At the r2SCAN level, K2GeF6 [P63mc] shows a calculated band-gap energy of 7.3 eV.

According to r2SCAN, PtBeZn [Cmcm, no. 63] has an energy relative to competing phases of 55 meV atom⁻¹ and a total DOS at the Fermi energy of 0.22 per eV per atom.

According to r2SCAN, YScSb$_{2}$ [R$\bar{3}$m, no. 166] has a net magnetic moment μ of 0.0 μB per atom.

At the r2SCAN level, RaBe2O3 [P-62m] shows a mass density of 5.63 g/cm3 and a cohesive energy E$_{c}$ of 5.80 eV/atom.

At the PBEsol level, ZrAu2Zn [Fm-3m] shows a mass density of 13.15 g/cm3 and a total DOS at the Fermi energy of 0.39 per eV per atom.

According to Boltzmann equation in PET-MAD, on a structure that the potential relaxed and DFT didn't, CsYZnTe$_{3}$ [R3m, no. 160] (temperature: 300) has a MLIP-BTE fraction of phonon thermal conductivity arising from intermode tunneling at room temperature of 4 %, a proportion of heat-carrying phonon scattering due to 4-phonon interactions at room temperature (Peierls-Boltzmann equation, machine-learning force field) of 10 % and a mean free path above which phonons carry half of the heat at room temperature (Boltzmann transport, machine-learned potential) of 20.0 nm.

At the HSE06 level, Cs2TaO3F [P1] shows a calculated band-gap energy of 3.8 eV.

According to r²SCAN+rVV10, CsAuSe [Cmcm] has a net magnetic moment μ of 0.0 μB per atom.

According to PBEsol, quasi-harmonic to first order, Na$_{2}$Sm$_{3}$Hg$_{2}$Tl$_{2}$ [I4/mmm, no. 139] has an α$_{L}$ (directional mean, 300 K, PBEsol) of 22.5 10⁻⁶/K, a mode-averaged Grüneisen parameter at room temperature calculated with the PBEsol functional of 0.95 and a PBEsol thermal pressure coefficient at room temperature of 1.46 MPa/K.

According to HSE06, NO$_{2}$Cl [Pmmn, no. 59] has a calculated band-gap energy of 4.5 eV.

According to r2SCAN, YbHCl [P4/nmm, no. 129] has a highest Γ-point phonon frequency without LO–TO splitting of 1049 cm^-1, a position of the strongest IR band of 868 cm^-1, a strength of the most intense infrared absorption line normalised to the summed strength of all lines of 63 %, an IR intensity of the strongest mode of 1334 km/mol per formula unit and a volume-normalized sum of all IR mode intensities of 43.41 km/mol per Å³.

According to r²SCAN, averaged at 300 K, MgZn$_{2}$TeO$_{6}$ [R3, no. 146] has a ⟨m$_{h}$*⟩ of 4.07 m0.

At the r2SCAN level, K$_{2}$LiWSb$_{3}$O$_{12}$ [P312, no. 149] (temperature: 300) shows a four-phonon scattering rate of heat-carrying phonons normalized to their total rate at room temperature (Boltzmann equation, r2SCAN functional) of 9 % and a cutoff MFP giving half of the total lattice thermal conductivity at room temperature by the BTE with the r2SCAN meta-GGA of 13.6 nm.

According to r2SCAN, ScP$_{2}$O$_{6}$F [I$\bar{4}$2d, no. 122] has a static ε$_{r}$ of 7.

At the evGW0 level, BaCaPBr [R3m, no. 160] shows a calculated band-gap energy of 2.9 eV.

According to r²SCAN+rVV10, Ba$_{3}$SnN [P6$_{3}$/mmc, no. 194] has a net magnetic moment μ of 0.2 μB per atom.